Computed values

Compound; Space group; Case; Theory; Substitution energy E_sub [eV]
tetragonal ordered ZnSe0.5Te0.5; P-4m2; Cl_Se defect, substitution level 1/8; r²SCAN; 1.39